{"compound": "NaYb4O4F", "space_group": "I4/m", "method": "DFT-r2SCAN", "net moment [μB per atom]": 0.00}
{"compound": "SnS₄", "space_group": "P1̄", "method": "r²SCAN+rVV10", "density [g/cm³]": 3.31, "energy above competing phases [meV/atom]": 34, "cohesive energy [eV/atom]": 3.43}
{"compound": "Lu₃O₄F", "space_group": "C2/c", "method": "DFT-r2SCAN", "volume [Å³ per atom]": 13.8}
{"compound": "Y(OH)₂I", "space_group": "P2₁/m", "method": "r²SCAN+rVV10", "density [g/cm³]": 4.86, "energy above competing phases [meV/atom]": 2, "cohesive energy [eV/atom]": 4.77}
{"compound": "RaTiO₃", "space_group": "R3m", "method": "DFT-r2SCAN", "energy given off on taking up solid Si [eV per Si atom]": 0.68, "mass that the first step takes up as Si [%]": 5.5}
{"compound": "Tl₂MgSnTe₄", "space_group": "I4̄2m", "method": "r²SCAN+rVV10", "calculated least direct gap [eV]": 0.81}
{"compound": "vanadium antimonate", "space_group": "I4₁md", "experiment": "VSbO4 (P42/mnm): density 5980 kg/m³, or 5.98 g/cm³", "method": "r²SCAN+U", "density [g/cm³]": 5.94, "energy above competing phases [meV/atom]": -20}
{"compound": "sodium hexafluoroaluminate", "space_group": "P2₁/c", "experiment": "density 3 g/cm³ (cryolite)", "method": "PBE0", "calculated least direct gap [eV]": 10.02, "density [g/cm³]": 2.95, "energy above competing phases [meV/atom]": -34}